compound & symmetry & functional & formation energy [eV/atom] \\
\hline
Tl2ThI6 & C2/c & r²SCAN+rVV10 & -1.1 \\